Crystal, Space group, Theory, Result
Tl2FrF7, No. 65, r²SCAN, nearest neighbours (Tl–F) 2.18 Å; nearest neighbours (Fr–F) 3.09 Å
LiMgCl3, C2/m, r²SCAN, nearest neighbours (Mg–Cl) 2.49 Å; nearest neighbours (Li–Cl) 2.52 Å
C10H10O2S2, P21, r2SCAN+rVV10, nearest neighbours (C–H) 1.08 Å; nearest neighbours (C–C) 1.37 Å; nearest neighbours (O–S) 1.45 Å; nearest neighbours (C–S) 1.73 Å
USrTl2S4, No. 10, r2SCAN+rVV10, nearest neighbours (U–S) 2.66 Å; nearest neighbours (Sr–S) 2.94 Å; nearest neighbours (Tl–S) 3.15 Å
PdRuNiTa, No. 47, r²SCAN, nearest neighbours (Ni–Pd) 2.63 Å; nearest neighbours (Ta–Ru) 2.63 Å
Al3NiCa, No. 107, r²SCAN, nearest neighbours (Ni–Al) 2.36 Å; nearest neighbours (Ca–Al) 3.12 Å
ULaPb2S6, No. 146, r2SCAN+rVV10, nearest neighbours (U–S) 2.62 Å; nearest neighbours (La–S) 2.83 Å; nearest neighbours (Pb–S) 2.92 Å
Cs2BaSrF6, P21/c, r²SCAN, nearest neighbours (Sr–F) 2.41 Å; nearest neighbours (Ba–F) 2.57 Å; nearest neighbours (Cs–F) 3.00 Å
MnGdB4, No. 55, r²SCAN, nearest neighbours (B–B) 1.71 Å; nearest neighbours (Mn–B) 2.24 Å; nearest neighbours (Gd–B) 2.61 Å
SmMg2Cu9, P63/mmc, r²SCAN, nearest neighbours (Cu–Cu) 2.45 Å; nearest neighbours (Mg–Cu) 2.86 Å; nearest neighbours (Sm–Cu) 2.88 Å
CrCsCl3, No. 15, r2SCAN+U+rVV10, nearest neighbours (Cr–Cl) 2.40 Å; nearest neighbours (Cs–Cl) 3.56 Å
C12H12ClNO3, No. 2, r2SCAN+rVV10, nearest neighbours (H–N) 1.01 Å; nearest neighbours (C–H) 1.08 Å; nearest neighbours (C–O) 1.21 Å; nearest neighbours (C–C) 1.35 Å; nearest neighbours (C–Cl) 1.73 Å
Ru2Y2CP2, No. 12, r²SCAN, nearest neighbours (Ru–C) 1.88 Å; nearest neighbours (Ru–P) 2.32 Å; nearest neighbours (Y–C) 2.62 Å
AlNb3As6O24, No. 146, r²SCAN, nearest neighbours (As–O) 1.64 Å; nearest neighbours (Al–O) 1.89 Å; nearest neighbours (Nb–O) 1.94 Å
SnZnBa, No. 187, r²SCAN, nearest neighbours (Zn–Sn) 2.69 Å; nearest neighbours (Ba–Zn) 3.69 Å
Mo6V2Ta, No. 2, r²SCAN, nearest neighbours (V–V) 2.62 Å; nearest neighbours (V–Mo) 2.64 Å; nearest neighbours (Mo–Mo) 2.69 Å; nearest neighbours (Ta–Mo) 2.71 Å
SbP5O15, No. 11, r2SCAN+rVV10, nearest neighbours (P–O) 1.45 Å; nearest neighbours (Sb–O) 1.92 Å
Ag5Pt2Ba4, No. 10, r²SCAN, nearest neighbours (Pt–Pt) 2.69 Å; nearest neighbours (Ag–Ag) 2.77 Å; nearest neighbours (Pt–Ag) 2.77 Å; nearest neighbours (Ba–Pt) 3.25 Å
TbCuSO7H3, No. 62, r2SCAN+U, nearest neighbours (H–O) 0.97 Å; nearest neighbours (S–O) 1.47 Å; nearest neighbours (Cu–O) 1.95 Å; nearest neighbours (Tb–O) 2.31 Å
CeLa3Rb4S8, No. 166, r2SCAN+rVV10, nearest neighbours (Ce–S) 2.89 Å; nearest neighbours (La–S) 2.91 Å; nearest neighbours (Rb–S) 3.36 Å
VNbEu2O6, No. 14, r2SCAN+U, nearest neighbours (Nb–O) 1.99 Å; nearest neighbours (V–O) 2.05 Å; nearest neighbours (Eu–O) 2.44 Å
Ga2PdY8, No. 12, r²SCAN, nearest neighbours (Y–Pd) 2.95 Å; nearest neighbours (Y–Ga) 2.98 Å
RuEuGeSi, No. 11, r²SCAN, nearest neighbours (Ru–Si) 2.36 Å; nearest neighbours (Ru–Ge) 2.47 Å; nearest neighbours (Eu–Si) 3.04 Å
Sc2CuSi3, Fmmm, r²SCAN, nearest neighbours (Cu–Si) 2.20 Å; nearest neighbours (Sc–Si) 2.91 Å
Y2Te5O13, No. 2, r2SCAN+rVV10, nearest neighbours (Te–O) 1.86 Å; nearest neighbours (Y–O) 2.20 Å
La3O3Se, No. 148, r²SCAN, nearest neighbours (La–O) 2.41 Å; nearest neighbours (La–Se) 3.12 Å
MnLi6S4, No. 137, r²SCAN, nearest neighbours (Li–S) 2.41 Å; nearest neighbours (Mn–S) 2.42 Å
Hg2NaF5, No. 63, r²SCAN, nearest neighbours (Na–F) 2.22 Å; nearest neighbours (Hg–F) 2.25 Å
SmCoGa2, Cmmm, r²SCAN, nearest neighbours (Co–Ga) 2.40 Å; nearest neighbours (Sm–Ga) 3.11 Å
LiGeSbF6, No. 143, r2SCAN+rVV10, nearest neighbours (Ge–F) 1.90 Å; nearest neighbours (Sb–F) 1.96 Å; nearest neighbours (Li–F) 1.99 Å
CdPbGeO5, No. 15, r²SCAN, nearest neighbours (Ge–O) 1.76 Å; nearest neighbours (Pb–O) 2.09 Å; nearest neighbours (Cd–O) 2.18 Å
Fr2Ba2C3O9, No. 199, r²SCAN, nearest neighbours (C–O) 1.29 Å; nearest neighbours (Ba–O) 2.74 Å; nearest neighbours (Fr–O) 3.18 Å